First-principles data

a-InGaZnO$_4$ cooled at a rate of 3 × 10¹² K/s, In atom (bonded to 6 O; 3.19 Å from the defect) at interstitial H (charge -1; as H on metal; nearest metals Ga at 1.6 Å, Zn at 1.8 Å, Zn at 2.5 Å, Ga at 2.6 Å and Zn at 2.7 Å) by LAK on r2SCAN geometries (remark: such values missed their lab check, which had only other elements; a learned potential made the glass; usually not the lowest form at this charge) => C_Q (e²qQ/h) of ¹¹⁵In 299 MHz
In-Ga-Zn oxide (amorphous, 4:2:3 metal atomic ratio), In atom (bonded to 5 O; to 4 O without the defect; 2.53 Å from the defect) at interstitial H (charge +1; as a hydroxyl; nearest metals Zn at 2.4 Å, In at 2.5 Å, Zn at 2.6 Å, In at 2.7 Å and Ga at 3.0 Å) by HSE06 on r2SCAN geometries (remark: such values missed their lab check, which had only other elements; a learned potential made the glass) => C_Q (e²qQ/h) of ¹¹⁵In 326 MHz
glassy In$_2$O$_3$, In atom (bonded to 7 O; 3.68 Å from the defect) at an O vacancy (charge +2; the missing O was bonded to 3 In; nearest metals In at 2.2 Å, In at 2.6 Å, In at 2.7 Å, In at 3.4 Å and In at 3.7 Å) by LAK on r2SCAN geometries (remark: such values missed their lab check, which had only other elements; a learned potential made the glass; includes a lasting rearrangement of the glass) => C_Q (e²qQ/h) of ¹¹⁵In 39 MHz
In-Ga-Zn oxide (amorphous, 4:1:1 metal atomic ratio), In atom (bonded to 5 O; to 6 O without the defect; 2.60 Å from the defect) at an O vacancy (charge +2; the missing O was bonded to 3 In and 1 Ga; nearest metals Ga at 2.1 Å, In at 2.5 Å, In at 2.5 Å, In at 2.6 Å and Zn at 2.8 Å) by r2SCAN meta-GGA (remark: such values missed their lab check, which had only other elements; a learned potential made the glass) => C_Q (e²qQ/h) of ¹¹⁵In -247 MHz, quadrupolar asymmetry parameter η$_Q$ 0.47